DFT results

Formula & Space group & Case & Method & Remark & Result \\
\hline
otherwise H-covered GaN(0001), strained by −1.5% in its plane & - & reaction NH2* + H* → NH3(g) (recombinative desorption) at two neighbouring top atoms (Ga-NH2 and Ga-H), H on three top atoms in four, 1.02 nm² cell & transition-state theory on RPBE//r²SCAN+rVV10 & r2SCAN+rVV10 missed its lab check on barriers; the products lie above the transition state; the surface rearranged as it relaxed & log10 of the rate constant of crossing the barrier in s⁻¹ (700 °C) 6.5; log10 of the rate constant of crossing the barrier in s⁻¹ (900 °C) 7.7; log10 of the rate constant of crossing the barrier in s⁻¹ (1100 °C) 8.6 \\
ceria (CeO2) & Fm-3m & fluorine replacing oxygen (F_O) & DD-RSH-CAM & this method missed its lab check on levels & emission width at 300 K (hole capture at charge 0) 0.66 eV \\
transition state for the gas-phase ligand-exchange reaction MoF6 + Al(CH3)3 → Mo(CH3)F5 + Al(CH3)2F & - & singlet path & ωB97X-D3(BJ) & - & magnitude of the imaginary frequency 111 cm-1; total Hirshfeld charge on the first reactant's atoms 0.20 e \\
gas-phase reaction RhCp(CO)(PF3) → RhCp(PF3) + CO & - & - & a collision-limit estimate on ωB97M-V//PBE0-D3(BJ) & not checked against measurements; a ground state's spin is unsure & log10 of an upper bound on the high-pressure rate constant in s⁻¹ (200 °C) -5.9; log10 of an upper bound on the high-pressure rate constant in s⁻¹ (300 °C) -1.7; log10 of an upper bound on the high-pressure rate constant in s⁻¹ (400 °C) 1.2 \\
reaction WO2(OH)(g) + e⁻ → WO2⁺(g) + OH⁻(g) + e⁻ & - & - & ωB97M-V//ωB97X-D3(BJ) & not checked against measurements & thermochemical threshold energy at 0 K 12.44 eV \\
OH-terminated α-cristobalite SiO2(101) bearing 4.9 single Si–OH groups per square nanometer & - & C atom (in C10H23MoN3; bonded to N and 3 C; one of 2 alike) of the adsorbed product of the step O-Mo(NtBu)2(NMe2)* + O → O-Mo(NtBu)2(NMeCH2)* + OH (earlier: Mo(NtBu)2(NMe2)2 binds at O-H and loses NMe2 as HNMe2), coverage 0.61 per nm² & r²SCAN on r²SCAN+rVV10 geometries & the product may have lower forms & Bader charge of C (ground state) 0.42 e; Bader charge of C (with the core hole, counting its charge) -0.68 e; adsorbate's gain of Bader electrons with the core hole (which overstates the charge transfer) 0.10; range of the initial-state C 1s shifts over the like atoms (highest less lowest) 0.12 eV \\
wurtzite AlN & P63mc & interstitial Si, in the lowest form on its migration path & HSE & a rival form or path lies close; not checked against measurements & lowest principal value of the elastic dipole (positive if it expands the crystal) (charge 0) 24.5 eV; middle principal value of the elastic dipole (positive if it expands the crystal) (charge 0) 28.1 eV; highest principal value of the elastic dipole (positive if it expands the crystal) (charge 0) 35.4 eV \\
2H-MoTe2 (P63/mmc) with Nb on 3.12% of the Mo sites (4.1×10²⁰ cm⁻³) & - & bulk layered crystal, periodic array of neutral dopants, at the undoped r2SCAN+rVV10 lattice, no spin-orbit coupling & LAK on r²SCAN+rVV10 geometries & not checked against measurements & dopant scattering potential for holes (rms matrix element times cell volume, between states 0.89 Å⁻¹ apart and 0.13 eV from the band edge) 34 eV Å³ \\
amorphous InGaZnO4 of low density (4.75 g/cm³) & - & O atom (neighbours Ga at 1.79 Å (which has 4 O), Zn at 1.90 Å (4 O), Zn at 1.92 Å (4 O)), defect-free, quenched sample 4, 1 eV broadening, energy scale calibrated to ZnO's measured peak & r²SCAN with a full core hole & such values missed their lab check; a learned potential made the glass & onset of the O K-edge absorption (where the cross-section reaches 0.25 Mb) 532.09 eV; centroid of the O K-edge absorption (over 528 to 548 eV) 538.84 eV; peak energy of the O K-edge absorption (1st of 3 peaks) 534.6 eV; peak energy of the O K-edge absorption (2nd of 3 peaks) 536.0 eV; peak energy of the O K-edge absorption (3rd of 3 peaks) 541.1 eV \\
elementary step Rh(CH2CHCH2)3* → Rh(CH2CHCH2)2* + CH2CHCH2* over Rh(111) in the presence of 3.8 preadsorbed NH species per nm² & - & 1.57 nm² cell & rev-vdW-DF2 & this method missed its lab check on clean surfaces' barriers; the clean surface was searched harder than the layer; only an estimate, as no saddle converged; it binds differently on the clean surface; the clean surface's value is doubtful & energy of the transition state less that on the clean surface, both relative to the gas 0.30 eV \\
amorphous InGaZnO_x (In/Ga/Zn molar ratio 2/2/1) & - & O atom (of a hydroxyl; neighbours Ga at 1.92 Å (which has 5 O), Zn at 2.00 Å (4 O); H at 0.995 Å; 1.0 Å from the defect) at interstitial H (charge +1; as a hydroxyl; nearest metals Ga at 2.3 Å, Zn at 2.5 Å, Zn at 2.9 Å, In at 3.0 Å and In at 3.1 Å), 1 eV broadening, energy scale calibrated to ZnO's measured peak & r²SCAN with a full core hole & such values missed their lab check; a learned potential made the glass & onset of the O K-edge absorption (where the cross-section reaches 0.25 Mb) 534.06 eV; centroid of the O K-edge absorption (over 528 to 548 eV) 539.26 eV; peak energy of the O K-edge absorption (1st of 2 peaks) 535.7 eV; peak energy of the O K-edge absorption (2nd of 2 peaks) 539.0 eV \\
monoclinic HfO2(-111) ALD starting surface with 2.3 terminal hydroxyls and 2.3 bridging hydroxyls (OH) per nm² & - & reaction O-H* + O-HfCl3* → (O)2HfCl2* + HCl (later ligand exchange; following O-H* + HfCl4 → O-HfCl3* + HCl; the grafted Hf is bonded to two O and one OH of the surface), 1.31 nm² cell & rev-vdW-DF2//r²SCAN+rVV10 & r2SCAN+rVV10 missed its lab check on barriers & activation barrier 1.40 eV; reverse barrier (from the adsorbed products) 0.02 eV; overall barrier (largest rise from any state to a later one, desorption included) 1.78 eV \\
gaseous Ta(NtBu)(NEt2) & - & name: (tert-butylimido)(diethylamido)tantalum & binary-encounter-Bethe (BEB) theory on Hartree-Fock orbitals with an ωB97M-V threshold & not checked against measurements; Hartree-Fock's electronic state may differ from DFT's & electron-impact ionization rate coefficient (Maxwellian electrons, kT = 2 eV) 2e-15 m³/s; electron-impact ionization rate coefficient (Maxwellian electrons, kT = 3 eV) 1e-14 m³/s; electron-impact ionization rate coefficient (Maxwellian electrons, kT = 5 eV) 4.9e-14 m³/s; electron-impact ionization rate coefficient (Maxwellian electrons, kT = 10 eV) 2.2e-13 m³/s \\
β-Ga2O3 & C2/m & Er on Ga's site, on the 4i site with 6 O neighbours at a mean 2.00 Å, with the pure elements as reservoirs & rev-vdW-DF2 with HSE06 band edges & the guest's 4f shell is frozen; not checked against measurements & formation energy with Fermi level in mid gap -3.19 eV; most stable charge with Fermi level in mid gap 0.00 e \\
a free-standing (100) film of 8 cation layers cut from rock salt (Fm-3m) MgO & - & 2×2 cell, with 1 H2O taken up on each face per 35 Å² cell & r²SCAN+rVV10 & not checked against measurements & surface stress along the cell's 5.92 Å edge (positive if tensile) 2.95 N/m; surface stress perpendicular to the cell's 5.92 Å edge (positive if tensile) 2.97 N/m; magnitude of the shear surface stress along the cell's 5.92 Å edge 0.02 N/m \\
transition state in the aqueous cleavage of the Ge-H bond of Ge(GeH3)2(SiH3)-H (a cluster model of SiGe) by water & - & 3 further explicit waters, in pure water, direct path with no adduct; at this point: Ge-O forms, Ge-H breaks and 4 H transfers & B3LYP-D4/C-PCM & - & Ge-H distance (bond to the leaving group) 1.824 Å; magnitude of the imaginary frequency 402 cm-1; Ge-O distance (forming bond) 2.120 Å; angle between the forming bond and the bond to the leaving group 172 degrees \\
gas-phase reaction MoOBr4 → MoOBr3 + Br & - & - & PBE0-D3(BJ) & not checked against measurements & reaction enthalpy at 298 K 133.9 kJ/mol; reaction entropy at 298 K and 1 bar 155 J/(mol K) \\
Ne + Ba system (two neutral atoms in free space) & - & lowest electronic state found, positive if the Ba end is positive & scalar-relativistic r²SCAN & - & dipole moment (0.2 Å apart) 5.39 D; dipole moment (0.25 Å apart) 4.16 D; dipole moment (0.3 Å apart) 1.76 D; dipole moment (0.4 Å apart) -1.39 D; dipole moment (0.45 Å apart) -1.70 D; dipole moment (0.5 Å apart) 0.00 D \\
bare α-Al2O3(0001) & - & surface O atom (bonded to 5 Al; 2.2 Å below the adsorbate-free surface's top heavy atom; one of 2 alike) beside reacted GaMe3 (split into CH3Ga (on O) and 2 × CH3 (on Al)), coverage 0.73 per nm² & r²SCAN ΔSCF on r²SCAN+rVV10 geometries & its lab check passed, but had no case like this; other products may be lower & core-level O 1s binding energy (from the vacuum level of the adsorbate-free surface, calibrated to one measured line) 535.74 eV; core-level O 1s binding-energy shift (relative to the substrate's own line) 0.40 eV; initial-state part of the O 1s shift (relative to the substrate's own line) 0.44 eV; final-state (screening) part of the O 1s shift (relative to the substrate's own line) -0.04 eV \\
bare Ru(0001) & - & reaction Ru(C6H6)(chd) → Ru(chd)* + C6H6* (Ru(C6H6)(chd) = (benzene)(1,3-cyclohexadiene)ruthenium) at a full inhibitor layer of aniline (bound by aniline → C6H6N* + ½ H2; 1.9 per nm²), 1.57 nm² cell & rev-vdW-DF2//r²SCAN+rVV10 & not checked against measurements; a spectator ligand has slipped on or left its metal; the inhibitors move aside, over an unknown barrier & reaction energy (from the separated reactants to the adsorbed products) -0.74 eV \\
cubic Dy2O3 & - & chlorine replacing oxygen (Cl_O) & HSE & a lower state may be missing; a further charge may be stable; this method missed its lab check & highest stable charge 1 e \\
adsorbate-free W(110) & - & surface W atom (bonded to H and 10 W; level with the adsorbate-free surface's top heavy atom) beside reacted SiH3(NiPr2) (split into C6H16NSi (on W) and H (on W)), coverage 0.88 per nm² & r²SCAN on r²SCAN+rVV10 geometries & other products may be lower & Bader charge of W (ground state) 0.12 e; Bader charge of W (with the core hole, counting its charge) -0.46 e \\
Ta-doped β-Ga2O3 (C2/m, 2.5% of Ga sites substituted, 9.5×10²⁰ cm⁻³) & - & periodic array of neutral dopants, site beside 6 O, at the undoped r2SCAN lattice & r²SCAN & the same calculation in HSE06 missed its lab check & change from spin-orbit coupling in the optical effective mass (undoped host with as many electrons in rigid bands) 0.0 % \\
gas-phase reaction SiMe2(OMe)2 + NH3 → SiMe(NH2)(OMe)2 + CH4 & - & - & r²SCAN-D4//PBE0-D3(BJ) & not checked against measurements; the barrier from the reactants' complex may be much higher & activation enthalpy at 298 K (one step, from separated reactants) 188.0 kJ/mol \\
gas-phase ion-pair formation e⁻ + Rh(thd)(CO) → Rh(CO)⁺ + thd⁻ + e⁻ & - & thd: 2,2,6,6-tetramethyl-3,5-heptanedionato & PBE0-D3(BJ)//ωB97X-D3(BJ) & not checked against measurements & thermochemical threshold energy at 0 K 8.53 eV \\
breakdown of Al(CH3)3Cl already adsorbed on Al/Ni-terminated NiAl(110) into Al(CH3)2Cl* and CH3* & - & - & harmonic transition-state theory on r²SCAN+rVV10//rev-vdW-DF2 & the same calculation in rev-vdW-DF2 missed its lab check on barriers & log10 of the forward rate constant in s⁻¹ (200 °C) 10.0; log10 of the forward rate constant in s⁻¹ (300 °C) 10.6; log10 of the forward rate constant in s⁻¹ (400 °C) 11.1; log10 of the backward rate constant in s⁻¹ (300 °C, per site at unit coverages) 4.7 \\
sphalerite-structure Al0.75Sc0.25N:Ga (8.33 at.% of cations) & - & stress-free, one quasi-random Al32Sc12Ga4N48 cell & GGA-PBEsol & - & lattice constant a 4.504 Å \\
h-BN-like Al0.75Sc0.25N with 8.33% Ga substitution on the cation sublattice, layers constrained to be planar & - & clamped to the wurtzite phase's (0001) plane at -3% biaxial strain, one quasi-random Al32Sc12Ga4N48 cell & r²SCAN+rVV10 & not checked against measurements & lattice constant a 3.127 Å; lattice constant c 4.720 Å \\
baddeleyite (ZrO2) & - & nickel replacing zirconium (Ni_Zr), with the pure elements as reservoirs & HSE & a hybrid suits this metal reservoir poorly; not checked against measurements & formation energy with Fermi level at valence band top (charge -3) 18.47 eV \\
exchange reaction TaBr5(g) + Al(CH3)3(g) → Ta(CH3)Br4(g) + Al(CH3)2Br(g) & - & - & r²SCAN-D4//ωB97X-D3(BJ) & not checked against measurements & reaction enthalpy at 298 K -39.3 kJ/mol \\
Rb + Hg system (two neutral atoms in free space) & - & lowest electronic state found, spin-unrestricted & scalar-relativistic r²SCAN & - & expectation value of S² (2.4 Å apart) 0.75; expectation value of S² (2.6 Å apart) 0.75; expectation value of S² (2.8 Å apart) 0.75; expectation value of S² (3 Å apart) 0.75; expectation value of S² (3.25 Å apart) 0.75; expectation value of S² (3.5 Å apart) 0.75 \\
substitutional In at the Rh site 0.2 Å below the Al/Rh-terminated RhAl(110) surface & - & In relaxes off the site & RPBE on rescaled rev-vdW-DF2 geometries & the same calculation in rev-vdW-DF2 missed its lab check on pure metals & substitution energy (In taken from gaseous InH3 minus 3/2 H2, Rh returned to solid Rh) -0.69 eV; segregation energy (from the like site 4.3 Å deep, negative if this site is favored) -2.93 eV \\